Computed values

According to DD-RSH-CAM, Ge on Zn's site in MgZnO2 (space group Pmc21) (an ordered alloy) has a r$_{min}$(Ge–O), charge state q = +2 of 1.76 Å, a displacement of Ge from the lattice site in charge state +2 of 0.01 Å, a r$_{min}$(Ge–O), charge state q = 0 of 1.89 Å and a displacement of Ge from the lattice site in charge state 0 of 0.03 Å.